compound & space group & case & functional & remark & surface energy [J/m2] \\
\hline
(001) orthorhombic MoFe$_2$B$_4$ surface & Immm, orthorhombic & t$_{film}$ = 18.8 Å & r2SCAN & doubtful: it includes the strain energy of another functional's geometry & 2.05 \\
(10$\bar{1}$0) rhombohedral PdNi surface & R$\bar{3}$m, rhombohedral & t$_{film}$ = 6.2 Å & PET-OMat-S (machine-learned potential) & - & 1.66 \\
(110) tetragonal ordered RbCl$_{0.5}$Br$_{0.5}$ surface & P4/mmm, tetragonal & t$_{film}$ = 11.6 Å & PBE & - & 0.15 \\
(001) B1 caesium chloride surface & - & t$_{film}$ = 10.3 Å & PBEsol+D3(BJ) & - & 0.21 \\
orthorhombic titanium monosilicide (TiSi) & Cmmm, orthorhombic & (010) facet, t$_{film}$ = 6.2 Å & PBEsol & - & 1.34 \\
(100) tetragonal Ag$_2$NiSn surface & P4/nmm, tetragonal & t$_{film}$ = 8.4 Å & WC & doubtful: it includes the strain energy of another functional's geometry & 1.09 \\
BaSi & Cmcm & (100) surface, 9.9 Å film & revPBE+D3(BJ) & doubtful: it includes the strain energy of another functional's geometry & 1.04 \\
(001) clinopyroxene magnesium metagermanate surface & - & t$_{film}$ = 10.2 Å & vdW-DF2 & doubtful: it includes the strain energy of another functional's geometry & 1.22 \\
nickeline (nickel monoarsenide) & - & (11$\bar{2}$0) facet, t$_{film}$ = 5.5 Å & LDA & doubtful: it includes the strain energy of another functional's geometry & 1.46 \\
(11$\bar{2}$0) rhombohedral VCoNiSi$_3$ surface & R3m, rhombohedral & t$_{film}$ = 3.8 Å & PBEsol & - & 2.22 \\
RbSmS2 & R-3m & (11-20) surface, 6.2 Å film & PBEsol & - & 0.65 \\
(001) monoclinic W$_2$MoSiGe$_5$ surface & C2, monoclinic & t$_{film}$ = 20.2 Å & SevenNet-0 (machine-learned potential) & - & 0.68 \\